HfRh₄Zn₂Ge in No. 123 | DFT-r2SCAN | field gradient Vzz (Hf) 1.47 ×10²¹ V/m² | field gradient's asymmetry (Hf) 0.00 | quadrupole coupling size (Hf) 120 MHz | highest NQR line (Hf) 25.7 MHz | field gradient Vzz (Rh) -2.60 ×10²¹ V/m² | field gradient's asymmetry (Rh) 0.43
InAsS3 in Pnma | r2SCAN+rVV10 | field gradient Vzz (In) 2.69 ×10²¹ V/m² | field gradient's asymmetry (In) 0.39 | quadrupole coupling size (In) 50.1 MHz | highest NQR line (In) 8.25 MHz | field gradient Vzz (As) -16.2 ×10²¹ V/m² | field gradient's asymmetry (As) 0.00
Ba₂MnPtO₆ in No. 164 | r2SCAN+U | field gradient Vzz (Ba) 13.6 ×10²¹ V/m² | field gradient's asymmetry (Ba) 0.00 | quadrupole coupling size (Ba) 77.6 MHz | highest NQR line (Ba) 38.8 MHz | field gradient Vzz (Mn) -0.55 ×10²¹ V/m² | field gradient's asymmetry (Mn) 0.00
Rb3Y2ScTe6 in C2/m | r2SCAN+rVV10 | field gradient Vzz (Y) 0.41 ×10²¹ V/m² | field gradient's asymmetry (Y) 0.20 | field gradient Vzz (Sc) -0.20 ×10²¹ V/m² | field gradient's asymmetry (Sc) 0.55 | quadrupole coupling size (Sc) 1.07 MHz | highest NQR line (Sc) 0.222 MHz
BaY₃F₁₁ in No. 2 | DFT-r2SCAN | field gradient Vzz (Ba) 6.24 ×10²¹ V/m² | field gradient's asymmetry (Ba) 0.86 | quadrupole coupling size (Ba) 35.6 MHz | highest NQR line (Ba) 19.9 MHz
Zr₃O₂ in No. 167 | DFT-r2SCAN | field gradient Vzz (Zr) 5.01 ×10²¹ V/m² | field gradient's asymmetry (Zr) 0.11 | quadrupole coupling size (Zr) 21.3 MHz | highest NQR line (Zr) 6.38 MHz | field gradient Vzz (O) -1.42 ×10²¹ V/m² | field gradient's asymmetry (O) 0.00
KYGeS₃ in No. 11 | r2SCAN+rVV10 | field gradient Vzz (Ge) -9.33 ×10²¹ V/m² | field gradient's asymmetry (Ge) 0.22 | quadrupole coupling size (Ge) 44.2 MHz | highest NQR line (Ge) 7.34 MHz
RbNaInCl₃ in No. 11 | r2SCAN+rVV10 | field gradient Vzz (Rb) 1.00 ×10²¹ V/m² | field gradient's asymmetry (Rb) 0.22 | quadrupole coupling size (Rb) 3.22 MHz | highest NQR line (Rb) 1.62 MHz | field gradient Vzz (Na) 0.76 ×10²¹ V/m² | field gradient's asymmetry (Na) 0.64